Calculated properties

## TiW₃ (110) (Fm3̄m), 4.4 Å slab
r²SCAN+SOC results
remark: doubtful: it includes the strain energy of another functional's geometry
surface energy per unit area: 3.05 J/m^2

## AsSn₂Te (112̄0) (R3m), 8.2 Å slab
PBEsol results
density of states N(E) averaged over approximately EF ± 0.2 eV: 0.371 states/eV per atom

## Sr4CaS5 (I4/mmm), (100) surface, 8.4 Å film
HSE06 results
mean nearest-neighbour (NN) spacing: 2.849 angstrom
z_max − z_min of the slab's atomic positions: 6.392 angstrom
shortest nearest-neighbor distance: 2.766 angstrom

## C₁₃Cd₁₁N₂₆Sr₂ (P1̄), two widely spaced dopants
HSE06 results
calculated largest eigenvalue gap in the neighborhood of the Fermi level: 3.678 eV
calculated energy gap between occupied and unoccupied states: 3.678 eV
pair interaction energy E_int (negative values indicate attraction): -0.050 eV

## ordered Sn₀.₃Ge₀.₇ (Imm2), neutral V_Sn (site 3 of 3), 30-atom supercell, Sn-rich conditions
SOGGA results
remark: doubtful: it includes the strain energy of another functional's geometry
defect formation enthalpy ΔHf: 2.50 eV

## InNa₅S₄ (P2₁/m), neutral Sᵢ, 40-atom supercell, referenced to the pure elements
PBEsol results
defect formation enthalpy ΔHf: 0.58 eV

## Pd₅Sn (C2/m)
PBEsol results
K0: 189 GPa

## Ag₂AlLa₈ (C2/m)
PET-OMAD-S (machine-learned potential) results
V/N: 29.5 Å³/atom

## GeO₈Sn₂Zn₂ (100) (C2/m), 10.4 Å slab
HSE06@PBE results
ionisation energy: 8.61 eV

## Bi₂Sr₆Zn (101̄0) (P6̄2m), 15.3 Å slab
BEEF-vdW results
workfunction: 2.74 eV

## IrF₄ (iridium tetrafluoride) (Fdd2), (100) face, 11.7 Å slab
r2SCAN results
ionisation energy: 7.37 eV

## InSSc₂ (112̄0) (R3m), 3.5 Å slab
r2SCAN results
density of states N(E) averaged over approximately EF ± 0.2 eV: 1.103 states/eV per atom

## SScSe (100) (P2₁), 7.4 Å slab
r2SCAN results
remark: doubtful: the cells may differ in a second way, such as a distortion that only some of them made, so their differences needn't come from the stated change
ionisation energy: 5.12 eV

## Pt5ZnAs (P4/mmm), Al substituting for As, 1 in 4
r2SCAN results
energy of substitution: -0.92 eV

## Sn₄Ti₆Zr (R3̄m)
PBEsol results
density of states N(E) averaged over approximately EF ± 0.4 eV: 1.042 states/eV per atom

## CoCu₂Ni₂ (P3̄m1)
r2SCAN results
net magnetic moment μ: 0.63 μB/atom